Simulation summary

Compound & Space group & System & Theory & Remark & Result \\
\hline
an isolated pair of neutral Sc and Cu atoms & - & lowest electronic state found, relative to the separate atoms & scalar-relativistic ωB97M-V & not checked against measurements & two-body interaction energy at 0.5 Å separation 1100.6 eV; two-body interaction energy at 0.6 Å separation 567.9 eV; two-body interaction energy at 0.7 Å separation 315.2 eV; two-body interaction energy at 0.8 Å separation 187.2 eV; two-body interaction energy at 0.9 Å separation 116.0 eV; two-body interaction energy at 1 Å separation 72.88 eV \\
O vacancy with added N near the amorphous HfO2/amorphous In2O3 interface & - & 1.0 angstroms inside the HfO2 (amorphous) from interface 1 & HSE & one site in one model; this method missed its lab check & isotropic 14N hyperfine parameter at the most spin-polarized atom in charge state +4 44.2 MHz \\
gaseous TiCl3(OPh) & - & name: trichloro(phenoxo)titanium & binary-encounter-Bethe (BEB) theory on Hartree-Fock orbitals with an ωB97M-V threshold & not checked against measurements; Hartree-Fock's electronic state may differ from DFT's & total electron-impact ionization cross section at 10 eV 0.196 Å²; total electron-impact ionization cross section at 12 eV 0.843 Å²; total electron-impact ionization cross section at 15 eV 2.78 Å²; total electron-impact ionization cross section at 20 eV 8.10 Å²; total electron-impact ionization cross section at 30 eV 15.9 Å²; total electron-impact ionization cross section at 50 eV 22.7 Å² \\
gaseous SnF(OH)2 & - & name: fluorodihydroxotin & ωB97M-V//ωB97X-D3(BJ) & not checked against measurements & vertical ionization energy 9.68 eV; adiabatic ionization energy 8.70 eV; vertical electron affinity 2.56 eV; adiabatic electron affinity (AEA) 3.34 eV; first VDE of the corresponding monoanion 3.92 eV \\
a shorted capacitor of tetragonal (P4mm) PbTiO3 (001) between RuO2-ended SrRuO3(001) electrodes & - & 17 cation planes thick, ending in PbO, cubic perovskite SrRuO3 strained to fit the film, abrupt single-domain model, with Ba in place of all the outermost cations at its top interface, at the bottom electrode & LDA on r²SCAN+rVV10 geometries & the same calculation in r2SCAN+rVV10 missed its lab check; carriers spilled into the film in r2SCAN+rVV10, so barriers and fields reflect a pinned band edge, not the interface; sensitive to spin; a band edge is near the Fermi level in r2SCAN+rVV10, so carriers may spill into the film; includes any change in the interface's bonding & change in electron Schottky barrier height on polarization reversal (P away from minus toward the electrode) 0.92 eV \\
V_O near the m-HfO2(001)/a-SiO2 interface & - & site bonded to 2 Hf atoms, 0.8 Å on the monoclinic HfO2 side of interface 2 & HSE & one site in one model & net magnetic moment (spin only) in charge state +2 0.00 μ_B; minimum Hf–Hf distance across the vacancy (q = +2) 4.14 Å \\
EI fragmentation Sb(NH2)3 + e⁻ → [NH2]⁺ + Sb(NH2)2 + 2e⁻ (gas phase) & - & - & B2GP-PLYP-D3(BJ)//ωB97X-D3(BJ) & not checked against measurements & Eth (thermochemical, 0 K) 13.97 eV \\
atomic I adsorbed on bare Cu(111) & - & coverage 1.14 per nm² & r²SCAN+rVV10 & this method missed its lab check & energy of adsorption, negative when adsorption is favorable -3.07 eV; adsorption energy relative to ½ I2 -2.02 eV \\
amorphous mixed oxide of indium, gallium and zinc in the atomic proportions 1:1:4 & - & O atom (bonded to 2 In and 1 Zn; 1.81 Å from the defect) at interstitial H (charge +1; as a hydroxyl; nearest metals In at 2.5 Å, Zn at 2.5 Å, Zn at 2.5 Å, Zn at 2.7 Å and In at 2.8 Å) & HSE06 on r²SCAN geometries & such values missed their lab check; a learned potential made the glass; includes a lasting rearrangement of the glass & ¹⁷O quadrupole coupling C_Q (eQV_zz/h) 3.66 MHz \\
freestanding (110)-oriented monoclinic ZrO2 (P21/c) thin film with a thickness of 8 cation layers & - & 2 H2O adsorbed on each surface per 39 Å² cell & r²SCAN+rVV10 & not checked against measurements; sensitive to the arrangement of H; the k-mesh can miss a band edge & electron affinity from the bulk CBM, averaged over both surfaces 1.70 eV \\
the reaction Ru(C6H6)(chd)* → Ru(cyclo[CCHCHCHCHCH])(chd)* + H* on Ru(0001) precovered with 5.0 O per nm² & - & 1.59 nm² cell, chd: 1,3-cyclohexadiene & harmonic transition-state theory on r²SCAN+rVV10//rev-vdW-DF2 & the same calculation in rev-vdW-DF2 missed its lab check on clean surfaces' barriers; may be too fast, as any rise to the separated fragments isn't counted & log10 of the forward rate coefficient in s⁻¹ at 200 °C 7.7; log10 of the forward rate coefficient in s⁻¹ at 300 °C 8.6; log10 of the forward rate coefficient in s⁻¹ at 400 °C 9.3 \\
hydroxylated monoclinic HfO2(-111), with 2.3 terminal OH and 2.3 bridging OH per nm² & - & reaction O-Hf(NEtMe)3* → O-Hf(NEtMe)(NMeCHMe)* + HNEtMe (hydrogen transfer between ligands; following O-H* + Hf(NEtMe)4 → O-Hf(NEtMe)3* + HNEtMe; the grafted Hf is bonded to two O of the surface), 1.31 nm² cell & ωB97M-V//r²SCAN+rVV10 & not checked against measurements & ΔE_rxn (separated products) 2.42 eV; reaction energy including product desorption, at the best site found 2.29 eV; reaction energy ΔE before by-product desorption, products adsorbed 1.13 eV; desorption energy E_des (gaseous product) 1.29 eV \\
gaseous Te(NH2)⁺ & - & triplet, cation of: amidotellurium & B2GP-PLYP-D3(BJ)//ωB97X-D3(BJ) & the singlet is spin-contaminated, so the true gap may differ much; a ground state's spin is unsure & singlet–triplet electronic energy gap (ES − ET) 0.03 eV \\
one N atom replacing one O atom in amorphous In-Ga-Zn oxide (In:Ga:Zn atomic ratio 1:1:2) & - & O site with nearest neighbors before doping at 1.93, 2.01, 2.11 Å (Zn) and 2.08 Å (In), EC − EF = 0, energies referred to ½N2 and ½O2 & HSE & a learned potential made the glass; not checked against measurements, and a related check on crystals missed; one site in one model & energy of formation for charge state +1 5.42 eV; energy of formation for charge state -1 4.07 eV \\
hexagonal tantalum disilicide (10-12) & P6_422, hexagonal & outer planes as cut: TaSi/Ta/TaSi/Si at depths of 0.0/0.5/0.9/1.3 Å & r²SCAN+rVV10//rev-vdW-DF2 & not checked against measurements & surface energy σ (at mid-range chemical potentials) 3.3 J/m2 \\
pseudomorphic Al film on Mo(110) & - & - & GGA-PBEsol & the same calculation in r2SCAN+rVV10 missed its lab check on wetting & incremental formation energy per atom of layer 1 vs. unstrained bulk metal (negative values indicate wetting) -0.82 eV; layer-resolved formation energy per atom, ML 2, relative to unstrained bulk metal -0.15 eV; Δγ = (EML/sub − E_sub − N E_bulk)/A -1.90 J/m2; Eb(1 ML) = (E_slab + N E_atom − EML/slab)/N 4.63 eV; E_buried − E_overlayer per film atom, for the first monolayer under the top substrate layer 0.80 eV \\
a-HfOF2 & - & reaction HfBr2* + 2 F* → Hf vacancy + HfF2Br2(g) at a top Hf atom (originally bonded to 6 F), periodic surface cell, 1.39 nm² in area & HSE06-D3(BJ)//r²SCAN+rVV10 & not checked against measurements; one site of one small amorphous model & energy cost of releasing the etch product from the surface into the gas phase 2.68 eV \\
non-crystalline Si3N4 with 4.3 surface NH2 and 4.3 surface NH per square nanometer & - & inhibitor layer of HCOOH (bound by HCOOH + NH2* → CHO2* + NH3), 1.16 nm² of surface per supercell & ωB97M-V//r²SCAN+rVV10 & r2SCAN+rVV10 missed its lab check on layers' densities and losses; one patch of a glass that a learned potential made; the slab has a lower form & saturation density of molecules, until sites are exhausted or further molecules bind over 0.6 eV more weakly than the first 4.3 molecules per nm² \\
diamond-cubic Ge & Fd-3m & interstitial Co, in its lowest form at each charge & r²SCAN & - & principal value of the isotropic elastic dipole tensor, P, for q = +1 and EF = E_VBM (positive = expansive) 3.4 eV \\
clean tungsten (110) surface & - & reaction MoOCl4 → MoOCl3* + Cl* at a full inhibitor layer of trimethoxy(propyl)silane (bound by Si(nPr)(OMe)3 → SiC5H13O2* + CH2O* + ½ H2; 2.0 per nm²), 1.48 nm² of surface per supercell & r²SCAN+rVV10 & not checked against measurements; the inhibitors move aside, over an unknown barrier & ΔETS (vs. separated reactants) -2.40 eV \\
amorphous InGaZnO4 of low density (5.24 g/cm³) & - & O atom (bonded to 2 In and 1 Ga; 3.78 Å from the defect) at an O vacancy (charge +2; the missing O was bonded to 1 In, 1 Ga and 1 Zn; nearest metals In at 1.8 Å, Zn at 2.1 Å, Ga at 2.5 Å, Zn at 2.8 Å and Zn at 3.1 Å) & r²SCAN & such values missed their lab check; a learned potential made the glass; includes a lasting rearrangement of the glass & ¹⁷O quadrupole coupling C_Q (eQV_zz/h) 5.94 MHz; electric-field-gradient (EFG) asymmetry η 0.16 \\
gaseous RuH2(PF3)4 & - & name: dihydridotetrakis(trifluorophosphine)ruthenium & ωB97X-D3(BJ) & - & Ru–H distance (center to ligand) 1.632 Å; shortest distance from the central ruthenium atom to a ligand phosphorus atom 2.199 Å; max. central atom-ligand distance d(Ru-P) 2.221 Å; bond angle ∠(H–Ru–H) 85 degrees; minimum H-Ru-P angle 79 degrees; widest H–Ru–P angle 175 degrees \\
gas-phase reaction [AlHCl2]2 → 2 AlHCl2 & - & - & a collision-limit estimate on ωB97M-V//PBE0-D3(BJ) & not checked against measurements & log10 of the upper-bound first-order rate constant (s⁻¹) in the high-pressure limit at 200 °C 4.9; log10 of the upper-bound first-order rate constant (s⁻¹) in the high-pressure limit at 300 °C 7.3; log10 of the upper-bound first-order rate constant (s⁻¹) in the high-pressure limit at 400 °C 8.9 \\
amorphous mixed oxide of indium, gallium and zinc in the atomic proportions 2:1:2 & - & O atom (bonded to 2 In and 1 Zn at 1.90 to 2.08 Å), non-defective cell, melt-quench realization 1 & r²SCAN & such values missed their lab check; a learned potential made the glass & ¹⁷O quadrupole coupling C_Q (eQV_zz/h) 5.77 MHz; electric-field-gradient (EFG) asymmetry η 0.14 \\